Compound, Symmetry, Theory, Formation energy [eV/atom]
CaLaNiPd, Amm2, r2SCAN, -0.5
CrSn2F11, Iba2, r2SCAN+U, -2.7